DFT results

Hf2TaS4Se2 (P3m1), neutral Se-on-Ta antisite, 36-atom cell, from the pure elements by HSE06 hybrid DFT (remark: doubtful: it includes the strain energy of another functional's geometry) → ΔE_f 3.7 eV